First-principles data

| crystal | space group | method | remark | mixing energy relative to ZrPtSi2 and ZrPtGe2 in the Pmma structure [meV/atom] |
|---|---|---|---|---|
| orthorhombic ZrPtSiGe | Pmm2 | MACE-MPA-0 (machine-learned potential) | doubtful: the cell and its end members may not have kept one structure | 10.78 |